First-principles data

At the DFT-PBEsol level, rhombohedral Au8AgZn6 (space group No. 148) shows a volume per atom of 16.8 Å3/atom.

According to r2SCAN+rVV10, Sb substituting for Sn in antiperovskite Co3SnC (space group Pm-3m) (1 in 7) has a D(E) averaged from about 0.4 eV below to about 0.4 eV above E_F of 0.510 states/eV per atom, a spin polarization near the Fermi level of -30.64 %, a net μ_spin per cell of 20.04 μB and a maximum spin magnetic moment on a single atom of 0.995 μB.

At the DFT (LDA) level, triclinic As14In2Te19 (space group No. 1) (middle pair) (remark: doubtful: it includes the strain energy of another functional's geometry) shows a pairwise interaction energy ΔE_int (positive = repulsive) of -0.298 eV.

According to sX-LDA, In2Al4P5Sb (space group P3m1) has a theoretical largest energy gap near the Fermi level of 0.696 eV and a theoretical energy separation between the highest filled and lowest empty states of 0.696 eV.

According to v2-sregTM, a (010)-oriented orthorhombic NiCu5Al6 surface (space group No. 65) (18.5 Å film) has a D(E) averaged from about 0.2 eV below to about 0.2 eV above E_F of 0.218 states/eV per atom.

According to PET-OMat-S+D3(BJ) (machine-learned potential), SiSTe (space group P21/c) has a volume per atom of 28.0 Å3/atom.

According to DFT (r2SCAN), Ca3Mg2Al (space group Cmmm) has a D(E) averaged from about 0.4 eV below to about 0.4 eV above E_F of 0.673 states/eV per atom.

At the hybrid DFT (HSE06) level, a (100)-oriented tetragonal disilicon carbide surface (space group No. 119) (4.9 Å film) (remark: doubtful: it includes the strain energy of another functional's geometry) shows a surface formation energy of 1.91 J m⁻².

At the DFT-PBEsol level, Zr_Hf in monoclinic Ca3Hf2TaN6 (space group No. 12) (1 in 6) (remark: doubtful: it relaxed to a cell whose proportions differ from the given one's by over 8%) shows a D(E) averaged from about 0.4 eV below to about 0.4 eV above E_F of 0.155 states/eV per atom.

According to HSE06+D3(BJ), a 2D sheet of monoclinic NbSn3S8 (space group No. 10) (1 layer) has a work function Φ of 5.79 eV.

According to hybrid DFT (HSE06), the (100) surface of Sr2Pd2Ga (space group Fdd2) (7.6 Å film) has a D(E) averaged from about 0.2 eV below to about 0.2 eV above E_F of 0.615 states/eV per atom.

At the DFT (LDA) level, a (001)-oriented monoclinic Ag3Sn4 surface (space group No. 12) (5.5 Å film) shows a work function Φ of 4.48 eV.

At the DFT-PBEsol level, monoclinic BeSb2 (space group No. 15) shows a G_Hill of 33.90 GPa, a Young's modulus (Voigt–Reuss–Hill average) of 84.63 GPa and a Voigt-Reuss-Hill Poisson ratio ν_VRH of 0.248.

According to MACE-MPA-0 (machine-learned potential), the (110) surface of Pt2Ni5Ga2 (space group C2/m) (13.5 Å film) has a surface formation energy of 2.01 J m⁻².

According to hybrid DFT (HSE06), hexagonal LuIrAl (space group No. 189) (remark: doubtful: it includes the strain energy of another functional's geometry) has a heat of formation of -1.04 eV atom⁻¹.

At the DFT (LDA) level, a (001)-oriented monoclinic Pb2HgS3 surface (space group No. 12) (12.0 Å film) shows an ionization energy of 4.74 eV.

According to optB88-vdW, the (100) surface of Ba3Sr2Ca (space group Cmmm) (13.3 Å film) (remark: doubtful: it includes the strain energy of another functional's geometry) has a surface formation energy of 0.38 J m⁻².

According to DFT-PBEsol, a (110) thin film of magnesium difluoride (about 10 Å thick) has an electron affinity (EA) of 2.90 eV.

At the hybrid DFT (HSE06) level, V_Zn⁰ (site 1 of 2) in orthorhombic ordered Cd0.25Zn0.75Te (space group No. 25) (32-atom cell, from the pure elements) (remark: doubtful: it includes the strain energy of another functional's geometry) shows a formation energy E_f of 3.28 eV.

According to DFT (r2SCAN), orthorhombic Y3SnTe2 (space group No. 71) has a unit cell dimension a of 4.396 Å, a unit-cell parameter b of 6.180 Å and a length of lattice vector c of 13.19 Å.

At the MS-PBEl level, monoclinic ordered TaSe0.75S1.25 (space group No. 8) shows a theoretical bandgap energy of 0.00 eV.

At the DFT-PBEsol level, Sb substituting for Ca in Na3LiCa2N2I2 (space group Fmmm) (1 in 6) shows a net μ_spin per cell of 1 μB and a maximum spin magnetic moment on a single atom of 0.166 μB.

According to DFT (r2SCAN), NaLiNiO2 (space group P3m1) has a magnetization M of 0.40 μ_B/atom.

At the hybrid DFT (HSE06) level, Sb_Ge in monoclinic ordered WGe0.5Si1.5 (space group No. 11) (1 in 4) (remark: doubtful: it includes the strain energy of another functional's geometry) shows a substitution energy E_sub of 1.85 eV.